Compound & Case & Theory & Remark & Result \\
\hline
a-In–Ga–Zn–O with cation ratio In:Ga:Zn = 3:1:1 & O atom (bonded to 1 In and 2 Ga at 1.86 to 2.08 Å), defect-free, quenched sample 8 & r2SCAN with semicore states & such values missed their lab check; a learned potential made the glass & ¹⁷O quadrupole coupling constant (C_Q) 6.11 MHz \\
amorphous Ga2O3 (a-Ga2O3) & O atom (bonded to 3 Ga; 2.89 Å from the defect) at an O vacancy (charge +2; the missing O was bonded to 3 Ga; nearest metals Ga at 2.1 Å, Ga at 2.1 Å, Ga at 2.2 Å, Ga at 3.1 Å and Ga at 3.1 Å) & LAK on r2SCAN geometries & such values missed their lab check; a learned potential made the glass & ¹⁷O quadrupole coupling constant (C_Q) 5.48 MHz \\
a-In-Ga-O (cation ratio In:Ga = 1:1) & O atom (bonded to 2 In and 2 Ga at 1.91 to 2.44 Å), defect-free, quenched sample 6 & r2SCAN with semicore states & such values missed their lab check; a learned potential made the glass; the sign means little, as η is near 1 & ¹⁷O quadrupole coupling constant (C_Q) -2.29 MHz \\
a-Ga-Zn-O (cation ratio Ga:Zn = 1:2) & O atom (bonded to 1 Ga and 3 Zn; 2.89 Å from the defect) at interstitial H (charge -1; as H on metal; nearest metals Ga at 1.5 Å, Ga at 2.6 Å, Zn at 2.9 Å, Zn at 3.0 Å and Ga at 3.1 Å) & HSE06 on r2SCAN geometries & such values missed their lab check; a learned potential made the glass; usually not the lowest form at this charge; includes a lasting rearrangement of the glass & ¹⁷O quadrupole coupling constant (C_Q) 5.08 MHz \\
a-In-Zn-O (cation ratio In:Zn = 2:1) & O atom (bonded to 2 In and 2 Zn; 3.53 Å from the defect) at interstitial H (charge +1; as a hydroxyl; nearest metals Zn at 2.4 Å, Zn at 2.6 Å, In at 2.7 Å, In at 2.9 Å and In at 2.9 Å) & LAK on r2SCAN geometries & such values missed their lab check; a learned potential made the glass; the sign means little, as η is near 1 & ¹⁷O quadrupole coupling constant (C_Q) 3.18 MHz \\
a-In–Ga–Zn–O with cation ratio In:Ga:Zn = 3:2:1 & O atom (bonded to 4 In at 2.10 to 2.33 Å), defect-free, quenched sample 6 & r2SCAN with semicore states & such values missed their lab check; a learned potential made the glass; the sign means little, as η is near 1 & ¹⁷O quadrupole coupling constant (C_Q) -2.01 MHz \\
a-In-Ga-O (cation ratio In:Ga = 3:1) & O atom (bonded to 4 In; 2.76 Å from the defect) at an O vacancy (charge +2; the missing O was bonded to 2 In and 2 Ga; nearest metals Ga at 2.0 Å, Ga at 2.1 Å, In at 2.6 Å, In at 2.7 Å and In at 3.6 Å) & LAK on r2SCAN geometries & such values missed their lab check; a learned potential made the glass & ¹⁷O quadrupole coupling constant (C_Q) 1.86 MHz \\
amorphous In-Zn oxide (In:Zn = 1:5) & O atom (bonded to 4 Zn; 3.22 Å from the defect) at an O vacancy (charge +2; the missing O was bonded to 4 Zn; nearest metals Zn at 2.0 Å, Zn at 2.1 Å, Zn at 2.3 Å, Zn at 2.5 Å and Zn at 3.3 Å) & LAK on r2SCAN geometries & such values missed their lab check; a learned potential made the glass; includes a lasting rearrangement of the glass & ¹⁷O quadrupole coupling constant (C_Q) -2.08 MHz \\
amorphous In-Ga-Zn oxide (In:Ga:Zn = 1:2:1) & O atom (bonded to 2 Ga and 1 Zn; 2.60 Å from the defect) at interstitial H (charge -1; as H on metal; nearest metals Ga at 1.5 Å, Zn at 2.3 Å, Ga at 3.1 Å, Ga at 3.2 Å and Ga at 3.2 Å) & LAK on r2SCAN geometries & such values missed their lab check; a learned potential made the glass; usually not the lowest form at this charge & ¹⁷O quadrupole coupling constant (C_Q) 4.23 MHz \\
a-In–Ga–Zn–O with cation ratio In:Ga:Zn = 2:1:3 & O atom (bonded to 3 In and 1 Zn; 3.86 Å from the defect) at an O vacancy (charge 0; the missing O was bonded to 2 In and 2 Zn; nearest metals In at 1.3 Å, Zn at 2.1 Å, In at 2.4 Å, Zn at 3.1 Å and Zn at 3.1 Å) & HSE06 on r2SCAN geometries & such values missed their lab check; a learned potential made the glass & ¹⁷O quadrupole coupling constant (C_Q) 3.69 MHz \\
a-In-Ga-O (cation ratio In:Ga = 1:2) & O atom (bonded to 4 Ga; 3.44 Å from the defect) at interstitial H (charge +1; as a hydroxyl; nearest metals Ga at 2.4 Å, Ga at 2.5 Å, In at 3.0 Å, Ga at 3.2 Å and Ga at 3.3 Å) & r²SCAN & such values missed their lab check; a learned potential made the glass; includes a lasting rearrangement of the glass & ¹⁷O quadrupole coupling constant (C_Q) 3.05 MHz; asymmetry parameter η of the electric field gradient tensor 0.41 \\
a-In-Zn-O (cation ratio In:Zn = 5:1) & O atom (bonded to 3 In and 1 Zn at 2.07 to 2.23 Å), defect-free, quenched sample 4 & LAK on r2SCAN geometries & such values missed their lab check; a learned potential made the glass & ¹⁷O quadrupole coupling constant (C_Q) 1.10 MHz \\
amorphous Ga-Zn oxide (Ga:Zn = 1:5) & O atom (bonded to 4 Zn; 2.97 Å from the defect) at an O vacancy (charge +2; the missing O was bonded to 5 Zn; nearest metals Zn at 2.3 Å, Zn at 2.3 Å, Zn at 2.4 Å, Zn at 2.6 Å and Zn at 2.7 Å) & HSE06 on r2SCAN geometries & such values missed their lab check; a learned potential made the glass; includes a lasting rearrangement of the glass & ¹⁷O quadrupole coupling constant (C_Q) 2.85 MHz \\
a-Ga-Zn-O (cation ratio Ga:Zn = 2:1) & O atom (of a hydroxyl; neighbours Ga at 1.84 Å (which has 4 O), Zn at 2.00 Å (4 O); H at 0.973 Å; 0.97 Å from the defect) at interstitial H (charge +1; as a hydroxyl; nearest metals Ga at 2.5 Å, Zn at 2.6 Å, Ga at 3.2 Å, Zn at 3.3 Å and Ga at 3.3 Å) & LAK on r2SCAN geometries & such values missed their lab check; a learned potential made the glass; includes a lasting rearrangement of the glass; the sign means little, as η is near 1 & ¹⁷O quadrupole coupling constant (C_Q) 7.02 MHz; asymmetry parameter η of the electric field gradient tensor 0.94 \\
a-In–Ga–Zn–O with cation ratio In:Ga:Zn = 1:4:1 & O atom (bonded to 2 In and 1 Ga; 2.46 Å from the defect) at interstitial H (charge -1; as a hydroxyl; nearest metals Zn at 2.4 Å, Ga at 2.5 Å, Zn at 2.6 Å, Ga at 2.6 Å and In at 3.1 Å) & r²SCAN & such values missed their lab check; a learned potential made the glass; metals trap two of the electrons, and in HSE06 such forms are almost never as stable as charge +1; includes a lasting rearrangement of the glass & ¹⁷O quadrupole coupling constant (C_Q) 5.08 MHz; asymmetry parameter η of the electric field gradient tensor 0.65 \\
amorphous In-Ga-Zn oxide (In:Ga:Zn = 1:3:6) & O atom (bonded to 1 Ga and 3 Zn; 3.17 Å from the defect) at an O vacancy holding two H (charge +2; as one H on metal and a hydroxyl; the missing O was bonded to 4 Zn; nearest metals Zn at 1.8 Å, Zn at 2.1 Å, Zn at 2.7 Å, Zn at 2.9 Å and Ga at 3.5 Å) & LAK on r2SCAN geometries & such values missed their lab check; a learned potential made the glass & ¹⁷O quadrupole coupling constant (C_Q) -0.62 MHz \\
amorphous Ga-Zn oxide (Ga:Zn = 5:1) & O atom (bonded to 2 Ga and 1 Zn; 3.02 Å from the defect) at an O vacancy (charge +2; the missing O was bonded to 3 Ga; nearest metals Ga at 1.5 Å, Ga at 2.0 Å, Ga at 2.8 Å, Ga at 3.0 Å and Ga at 3.4 Å) & LAK on r2SCAN geometries & such values missed their lab check; a learned potential made the glass & ¹⁷O quadrupole coupling constant (C_Q) 4.69 MHz \\
a-In–Ga–Zn–O with cation ratio In:Ga:Zn = 4:1:1 & O atom (neighbours Ga at 1.86 Å (which has 4 O), Zn at 2.02 Å (4 O), In at 2.24 Å (5 O), In at 2.43 Å (6 O); 2.14 Å from the defect) at an O vacancy (charge +2; the missing O was bonded to 2 In and 1 Ga; nearest metals In at 2.0 Å, Ga at 2.1 Å, In at 2.7 Å, Zn at 3.1 Å and Ga at 3.1 Å) & r²SCAN & such values missed their lab check; a learned potential made the glass & ¹⁷O quadrupole coupling constant (C_Q) -2.27 MHz; asymmetry parameter η of the electric field gradient tensor 0.85 \\
InGaZnO4 (amorphous, low density, 4.75 g/cm³) & O atom (bonded to 2 In and 1 Ga; to 1 In, 1 Ga and 2 Zn without the defect; 1.73 Å from the defect) at an O vacancy (charge +2; the missing O was bonded to 3 In and 1 Ga; nearest metals In at 2.0 Å, In at 2.2 Å, Ga at 2.4 Å, In at 2.8 Å and Zn at 3.6 Å) & LAK on r2SCAN geometries & such values missed their lab check; a learned potential made the glass; includes a lasting rearrangement of the glass & ¹⁷O quadrupole coupling constant (C_Q) 4.32 MHz \\
a-In-Ga-O (cation ratio In:Ga = 2:1) & O atom (bonded to 2 In and 1 Ga at 1.87 to 2.07 Å), defect-free, quenched sample 8 & r2SCAN with semicore states & such values missed their lab check; a learned potential made the glass & ¹⁷O quadrupole coupling constant (C_Q) 3.96 MHz \\
a-Ga-Zn-O (cation ratio Ga:Zn = 1:1) & O atom (bonded to 2 Ga and 1 Zn; to 2 Ga and 2 Zn without the defect; 4.00 Å from the defect) at interstitial H (charge -1; as H on metal; nearest metals Zn at 1.6 Å, Zn at 1.7 Å, Ga at 2.8 Å, Ga at 3.3 Å and Zn at 3.4 Å) & HSE06 on r2SCAN geometries & such values missed their lab check; a learned potential made the glass; usually not the lowest form at this charge; includes a lasting rearrangement of the glass & ¹⁷O quadrupole coupling constant (C_Q) 5.82 MHz \\
amorphous In-Ga-Zn oxide (In:Ga:Zn = 1:3:2) & O atom (bonded to 1 Ga and 2 Zn; 1.63 Å from the defect) at interstitial H (charge +1; as a hydroxyl; nearest metals Ga at 2.3 Å, Zn at 2.4 Å, Zn at 2.5 Å, Zn at 2.7 Å and Ga at 2.9 Å) & r²SCAN & such values missed their lab check; a learned potential made the glass; includes a lasting rearrangement of the glass & ¹⁷O quadrupole coupling constant (C_Q) 3.99 MHz; asymmetry parameter η of the electric field gradient tensor 0.85 \\
amorphous In-Ga-Zn oxide (In:Ga:Zn = 1:1:2) & O atom (bonded to 2 In, 1 Ga and 1 Zn; 3.11 Å from the defect) at an O vacancy (charge 0; the missing O was bonded to 1 In, 1 Ga and 2 Zn; nearest metals Zn at 1.8 Å, In at 1.9 Å, Zn at 1.9 Å, Ga at 2.5 Å and Zn at 3.4 Å) & HSE06 on r2SCAN geometries & such values missed their lab check; a learned potential made the glass & ¹⁷O quadrupole coupling constant (C_Q) -2.25 MHz \\
a-In–Ga–Zn–O with cation ratio In:Ga:Zn = 2:3:1 & O atom (bonded to 1 In and 2 Ga; 2.60 Å from the defect) at an O vacancy (charge +2; the missing O was bonded to 3 In and 1 Ga; nearest metals In at 2.4 Å, In at 2.4 Å, In at 2.5 Å, Ga at 2.6 Å and Ga at 2.6 Å) & r²SCAN & such values missed their lab check; a learned potential made the glass; includes a lasting rearrangement of the glass & ¹⁷O quadrupole coupling constant (C_Q) 5.60 MHz; asymmetry parameter η of the electric field gradient tensor 0.17 \\
a-In-Zn-O (cation ratio In:Zn = 1:2) & O atom (bonded to 1 In and 3 Zn; 3.41 Å from the defect) at an O vacancy holding one H (charge +1; as H on metal; the missing O was bonded to 2 In and 1 Zn; nearest metals Zn at 1.8 Å, In at 2.0 Å, In at 2.3 Å, In at 3.2 Å and Zn at 3.5 Å) & LAK on r2SCAN geometries & such values missed their lab check; a learned potential made the glass & ¹⁷O quadrupole coupling constant (C_Q) 2.07 MHz \\
amorphous In2O3 (a-In2O3) & O atom (bonded to 4 In; 3.75 Å from the defect) at interstitial H (charge -1; as H on metal; nearest metals In at 2.1 Å, In at 2.2 Å, In at 2.4 Å, In at 2.5 Å and In at 3.2 Å) & HSE06 on r2SCAN geometries & such values missed their lab check; a learned potential made the glass; usually not the lowest form at this charge; includes a lasting rearrangement of the glass & ¹⁷O quadrupole coupling constant (C_Q) -1.66 MHz \\